We ran HSE on the Mn_{Ga}–Nᵢ complex in gallium mononitride (charge +1, spin 2, about Cs symmetry, nucleus: Ga with 4 N at 1.90 to 2.01 Å, 3.44 Å from the atom with the most spin, mean of 2 alike) (remark: a state with opposed spins is lower; not HSE06's ground state; the isotropic part lacks core polarization) and found that its A_iso(⁶⁹Ga) is 17.1 MHz and its anisotropic part (A∥ − a_iso)/2 of the ⁶⁹Ga hyperfine interaction is 5.27 MHz.